First-principles data

[GGA-PBEsol] B8 aluminium arsenide, biaxial ε∥ = -2.4%, (0001) plane (remark: doubtful): elastic strain energy = 10.16 meV per atom
[GGA-PBEsol] GaBAs2 in R3m, +1% biaxial strain in the (10-10) plane, other dimensions held: elastic strain energy = 2.359 meV per atom, mean biaxial stress (tension positive) = 2.305 GPa